DFT results

formula	system	theory	remark	log10 of the rate constant from the adsorbed state in s⁻¹ at 250 °C
clean (0001) surface of ruthenium	reaction Hf(NMe2)4 → Hf(NMe2)3* + NMe2* (Hf(NMe2)4 = tetrakis(dimethylamido)hafnium) at a full inhibitor layer of 1-hexyne (bound by BuCCH → C6H9* + ½ H2; 6.3 per nm²), surface cell area 1.57 nm², p = 10 Pa	transition-state theory on rev-vdW-DF2//r²SCAN+rVV10	not checked against measurements; a structure isn't fully relaxed; a surface atom is drawn up, over an unknown barrier; from a constrained structure, not a true saddle; with estimated vibrations	-73.8